DFT results

Ti2HfCN2 (Immm), -2.4% biaxial strain in the (100) plane, other dimensions held
functional: DFT-PBEsol
average nearest-neighbor distance ⟨dNN⟩: 2.127 Å
minimum first-shell coordination distance d_min of N: 2.125 Å
largest N–ligand distance in the first coordination shell: 2.168 Å

NaLiS2 (P3m1), +0.5% biaxial strain in the (0001) plane
functional: PBEsol+D3
volume: 18.6 Å³/atom

ScInN2 (Cmmm, no. 65)
functional: DFT-PBEsol
energy difference ΔE with respect to the Amm2 ordered configuration: 7.680 meV/atom

CoAl6 (I4/mmm)
functional: DFT-PBE
theoretical energy band gap: 0.00 eV